DFT results

## Mg2Pt9Sn (space group P4/mmm), neutral Pt vacancy (site 1 of 4), 24-atom cell
HSE06 results
density of states within about 0.4 eV of the Fermi energy: 0.553 states/eV per atom

## TiCoAl (space group Cmcm, #63)
HSE06 results
density of states within about 0.4 eV of the Fermi energy: 0.365 states/eV per atom

## Ag2HgSeI2 (space group Cmc2_1, #36)
GW (G₀W₀@HSE06) results
computed bandgap: 2.73 eV

## RbTlS5 (space group Cm, #8), neutral S vacancy defect (Vac_S) (site 1 of 3), supercell of 28 atoms
HSE06 results
average outward displacement of the defect's nearest neighbors: -0.967 Å
largest atomic shift in the host crystal: 1.780 Å

## YCu4Ga8 (space group C2/m, #12), neutral Ga vacancy defect (Vac_Ga) (site 3 of 4), supercell of 26 atoms
LDA results
density of states within about 0.4 eV of the Fermi energy: 0.301 states/eV per atom

## Ti4Ga5Sn (space group P4/m, #83), (110) surface plane, 4.5 Å thin film
r2SCAN results
density of states within about 0.2 eV of the Fermi energy: 1.051 states/eV per atom

## InZnVF6 (space group P312), (11-20) surface, 10.7 Å film
HSE06 results
computed bandgap: 3.20 eV

## NiAgCu4 (space group P-3m1)
MACE-MPA-0 (machine-learned potential) results
G_Hill: 45.50 GPa
Hill-averaged Young's modulus: 122.0 GPa
elastic stiffness c11: 211.3 GPa
elastic stiffness c12: 101.1 GPa
elastic stiffness c13: 77.90 GPa
elastic stiffness c33: 214.9 GPa

## K2IrF6 (space group P-3m1), neutral F vacancy, 27-atom cell, from the pure elements
LDA results
remark: doubtful: it includes the strain energy of another functional's geometry
formation energy E_f: 4.52 eV

## Sr2In2O5 (space group C2/m), (100) surface, 14.4 Å film
r2SCAN results
EA: 2.26 eV

## Nb4AuSiC2 (space group P-6m2)
r2SCAN results
density of states within about 0.4 eV of the Fermi energy: 0.465 states/eV per atom

## In5Ga3P6Sb2 (space group Fmm2, #42), neutral Cu at an interstitial site (Cu_i), relative to the pure elements, supercell of 32 atoms
GAM results
remark: doubtful: it includes the strain energy of another functional's geometry
formation energy E_f: 2.02 eV

## Y2Rh3Cu (space group R-3m, #166), neutral Y vacancy defect (Vac_Y), relative to the pure elements, supercell of 24 atoms
r²SCAN+rVV10 results
formation energy E_f: 2.20 eV

## Zr2In (space group P6_3/mmc, #194)
PET-OMAD-S (machine-learned potential) results
elastic stiffness c44: 40.10 GPa
Hill-averaged Poisson ratio: 0.305
v_L (polycrystal): 4.599 km s⁻¹
shear sound speed (polycrystalline): 2.436 km s⁻¹
Debye temperature (elastic): 291.1 K

## CdHg4Se4Te (space group I-4m2, #119), (100) surface plane, 6.6 Å thin film
SCAN+rVV10 results
E_vac − E_VBM: 5.18 eV

## TaWS3Se (space group P1), Bi substituting for Ta (next to 6 S), 1 in 4
BEEF-vdW results
density of states within about 0.4 eV of the Fermi energy: 0.391 states/eV per atom

## Zr4CSb2As, slab model of the (11-20) surface, roughly 7 Å in thickness, outermost Sb sites occupied by Bi
PBEsol results
avg. NN distance r_NN: 2.520 Å
distance between the outermost atomic planes: 6.280 Å
nearest-neighbor distance between a substituted site and the rest of the film: 2.930 Å

## Mg2NiGa8 (space group Cmmm, #65), Al on the Ga site (Al_Ga) (site 2 of 3), substituted fraction x = 1/24
HSE06 results
remark: doubtful: it includes the strain energy of another functional's geometry
ΔE_sub: 0.06 eV

## Nb5As4 (space group I4/m, #87)
BEEF-vdW results
density of states within about 0.4 eV of the Fermi energy: 0.444 states/eV per atom

## AcHgO6I (space group P312, #149), neutral I interstitial (I_i), supercell of 27 atoms
HSE06 results
remark: doubtful
computed largest spacing between adjacent energy levels near the Fermi level: 1.273 eV

## BaCu2P4 (space group Fddd, #70)
PBEsol results
density of states within about 0.4 eV of the Fermi energy: 0.182 states/eV per atom

## rock-salt ScSe (space group Fm-3m, #225), (110) surface plane, 3.8 Å thin film
PBEsol results
density of states within about 0.2 eV of the Fermi energy: 1.039 states/eV per atom

## ScAsO4 (space group Cmcm)
r2SCAN results
electron effective mass m*: 0.79 m_0

## CrFePd5Pt (space group Amm2, #38)
MACE-MPA-0 (machine-learned potential) results
mean atomic volume: 15.0 Å³/atom

## Pt4SSe5Te2 (space group Pm, #6), neutral Te vacancy defect (Vac_Te) (site 2 of 2), supercell of 24 atoms
r²SCAN+D3(BJ) results
average outward displacement of the defect's nearest neighbors: 0.048 Å
largest atomic shift in the host crystal: 0.070 Å

## K4BeAs2 (space group R-3m, #166), Se on the As site (Se_As), substituted fraction x = 1/8
HSE06 results
computed largest spacing between adjacent energy levels near the Fermi level: 1.199 eV
computed electronic gap between occupied and empty levels: 0.000 eV

## PdCo2NiGe2 (space group P3m1, #156), Mn on the Ni site (Mn_Ni), substituted fraction x = 1/6
optB88-vdW results
remark: doubtful
total spin moment per cell: 5.605 μB

## tetragonal SrTiO3 (space group I4/mcm), Si substituting for O (4-fold site), 1 in 24
HSE06 results
ΔE_sub: 10.75 eV

## Ru4IrNiAl4 (space group P4mm, #99), neutral Ru vacancy defect (Vac_Ru) (site 1 of 4), relative to the pure elements, supercell of 40 atoms
MACE-MPA-0 (machine-learned potential) results
formation energy E_f: 1.10 eV

## PdAuSn (space group I4mm, #107)
PBEsol results
density of states within about 0.4 eV of the Fermi energy: 0.361 states/eV per atom

## LaYAgCu (space group F-43m, #216), Ca on the Y site (Ca_Y), substituted fraction x = 1/8
LDA results
density of states within about 0.4 eV of the Fermi energy: 0.916 states/eV per atom

## Co2AuS4 (space group I41/amd), neutral Au vacancy, 28-atom cell, from the pure elements
PBEsol results
formation energy E_f: 0.84 eV